r2SCAN, with independent particles predicts that HfZrN2 (R-3m, rhombohedral) has an optical constant k of the film at 193 nm of 1.38 and a 193 nm refractive index (RI) of the film of 2.51.